Simulation summary

| compound | symmetry | system | functional | shortest As–O distance among the neighbors of As and of its initial site [angstrom] | As–O stretching force constant for the nearest O among the neighbors of As and of its initial site [eV/Å²] | 2nd shortest As–O distance, counting neighbors of As and of its unrelaxed position [angstrom] | spring constant for stretching between arsenic and the 2nd closest oxygen atom adjacent to it or to its initial position [eV/Å²] | d(As–O) for the 3rd closest O neighboring As or its starting site [angstrom] | As–O stretching force constant for the 3rd nearest O among the neighbors of As and of its initial site [eV/Å²] |
|---|---|---|---|---|---|---|---|---|---|
| monoclinic HfO$_2$ | P2$_1$/c | arsenic on the oxygen site, O_3c site, defect charge +5, As relaxed to an interstitial-like position next to the vacated site | HSE06 | 1.77 | 17.9 | 1.82 | 13.2 | 1.88 | 7.7 |